First-principles data

| Formula | Symmetry | Case | Theory | Remark | Enthalpy of formation [eV atom⁻¹] | expt. |
|---|---|---|---|---|---|---|
| CuAlSSe | P1 | P1 order with 58% unlike pairs | DFT-PBEsol | doubtful: it relaxed to a cell whose proportions differ from the given one's by over 8% | -0.71 | - |
| FeCo2NiPd | P-1 | P-1 order with 60% unlike pairs | PET-OMat-S (machine-learned potential) | - | 0.03 | - |
| SnNi2SeS2 | C2/m | - | r2SCAN+rVV10 | - | -0.43 | - |
| As3Se3O | P63/m | - | WC | doubtful: it includes the strain energy of another functional's geometry | -0.19 | - |
| In4SeS | R-3m | - | DFT-PBEsol | - | -0.29 | - |
| Pb3Zn3S2Se4 | P3m1 | - | DFT-PBEsol | - | -0.47 | - |
| Sc2AsTe | P63/mmc | - | MACE-MPA-0 (machine-learned potential) | - | -1.35 | - |
| TaCo5Al4 | P4/mmm | - | DFT-r2SCAN | - | -0.47 | - |
| HfMo3C2N2 | C2/m | - | DFT (LDA) | doubtful: it includes the strain energy of another functional's geometry | -0.77 | - |
| Mn2Zr2CSi2 | I4/mmm | - | DFT-PBEsol | - | -0.74 | - |
| Mn5B2 | C2/c | - | DFT-r2SCAN | doubtful | -0.19 | - |
| W2MoTiTe8 | P3m1 | - | DFT (LDA) | doubtful: it includes the strain energy of another functional's geometry | -0.26 | - |
| Mg2Cd3ZnSe6 | P2/m | - | DFT-PBEsol | - | -0.69 | - |
| NbRh5 | Cmmm | - | MACE-MPA-0 (machine-learned potential) | - | -0.32 | - |
| WMoNi2 | P4/mmm | - | SevenNet-l3i5 (machine-learned potential) | - | 0.02 | - |
| silver aluminium diselenide | Ama2 | - | DFT-r2SCAN | - | -0.65 | - |
| Ru2CuAl4 | I4/mmm | - | DFT-HSE06 | - | -0.29 | - |
| Co3AgCu2 | P3m1 | - | mBEEF | doubtful: it includes the strain energy of another functional's geometry | 0.18 | - |
| Ga3AlBP5 | R3m | - | BEEF-vdW | - | -0.31 | - |
| CeNiAlGa3 | Cmcm | - | MACE-MPA-0 (machine-learned potential) | - | -0.54 | - |
| Pb2ZnTe3 | Immm | - | DFT-HSE06 | doubtful: it includes the strain energy of another functional's geometry | -0.36 | - |
| LaSrZn2Sn2 | P-3m1 | - | DFT-r2SCAN | - | -0.69 | - |
| HgZn6Te7 | I-4m2 | - | DFT-PBEsol | - | -0.36 | - |
| germanium disulphide | Pa-3 | - | HSE06+D3(BJ) | doubtful: it includes the strain energy of another functional's geometry | -0.07 | GeS2 (phase not stated): formation enthalpy = -125.4 kJ/mol, or -0.4332 eV/atom (298 K) |
| Ti3Pd2NiGa2Al | Amm2 | - | SevenNet-0 (machine-learned potential) | doubtful: it relaxed to a cell whose proportions differ from the given one's by over 8% | -0.65 | - |
| CdTiTeO6 | P-31c | - | DFT-r2SCAN | - | -1.97 | - |
| PbSnTe2 | P-1 | ordered P-1 structure | DFT-r2SCAN | - | -0.39 | - |
| NbCo3 | I4/mmm | - | RPA@PBEsol | doubtful: it includes the strain energy of another functional's geometry | -0.02 | NbCo3 (phase not stated): formation enthalpy = -14.1 kcal/mol, or -0.153 eV/atom (298 K) |
| InGa6As3Sb4 | R3m | - | DFT-PBEsol | - | -0.14 | - |
| TaSn2S4Se2 | P3m1 | - | r2SCAN+D3(BJ) | doubtful: it includes the strain energy of another functional's geometry | -0.48 | - |
| Sr2ScIn3O8 | R-3m | - | DFT-HSE06 | - | -2.34 | - |
| ScAgCd2 | Fm-3m | - | DFT-HSE06 | doubtful: it includes the strain energy of another functional's geometry | -0.18 | - |